Simulation summary

Formula  Space group  System  Theory  Remark  Result
La3Y2Sn3  P63/mcm  -  DFT-LDA  -  N(E) within ~0.4 eV of E_F 0.958 states/eV per atom
6R-TaSe2  -  Ge-on-Ta substitution (GeTa) (site 2 of 2), site fraction 1/8  rVV10  -  N(E) within ~0.4 eV of E_F 0.498 states/eV per atom
C5 Nb1 Si2 Ti2  P3m1, #156  neutral C on the Si site (CSi) (site 1 of 2), calculated in a cell of 30 atoms  DFT (PBEsol)  -  N(E) within ~0.4 eV of E_F 0.292 states/eV per atom
titanium germanide (Ti5Ge3)  Fmmm, #69  neutral missing Ti atom (VTi) (11-fold site), calculated in a cell of 32 atoms  r2SCAN meta-GGA  -  N(E) within ~0.4 eV of E_F 0.989 states/eV per atom
Ir-Rh-Zn-In compound IrRhZnIn  P-43m, #215  -  r2SCAN+SOC  doubtful  N(E) within ~0.4 eV of E_F 0.336 states/eV per atom
S7 Se1 Ta1 W3  Pm, #6  neutral missing S atom (VS) (site 6 of 7), calculated in a cell of 24 atoms  rev-vdW-DF2  -  N(E) within ~0.4 eV of E_F 0.327 states/eV per atom
C15 LaAl2  -  Pb-on-Al substitution (PbAl), site fraction 1/32  rev-vdW-DF2  -  N(E) within ~0.4 eV of E_F 0.584 states/eV per atom
CoNi7  Fm-3m  -  MS0  doubtful: differences from other cells or methods may come from unequal k-meshes, smearings or other settings  N(E) within ~0.4 eV of E_F 0.481 states/eV per atom; spin polarization P close to the Fermi level -40.40 %
alpha-Ti  P63/mmc  Pd substituting for Ti, 1 in 36  BEEF-vdW  -  N(E) within ~0.4 eV of E_F 1.347 states/eV per atom
Ba-Ag-Zn-Al compound Ba2Ag3ZnAl4  P-4m2, #115  neutral missing Zn atom (VZn), calculated in a cell of 40 atoms  rev-vdW-DF2  -  N(E) within ~0.4 eV of E_F 0.626 states/eV per atom
Y5Sn3  I4/mcm  -  HSE06 hybrid DFT  -  N(E) within ~0.4 eV of E_F 0.768 states/eV per atom
scandium hafnium nitride (Sc2Hf3N4)  P-3m1, #164  Bi-on-Hf substitution (BiHf) (3-fold site), site fraction 1/12  BEEF-vdW  -  N(E) within ~0.4 eV of E_F 0.279 states/eV per atom